Computed values

Ge3Sn [P-4m2], -1.2% uniaxial strain along [110]
functional: DFT-LDA
density of states within about 0.2 eV of the Fermi energy: 0.035 states/eV per atom
energy difference ΔE with respect to the unstrained lattice: 0.895 meV per atom
uniaxial stress σ (positive in tension): -0.971 GPa

SrZrNi4P4 [C2/m]
functional: optB86b-vdW
density of states within about 0.2 eV of the Fermi energy: 0.326 states/eV per atom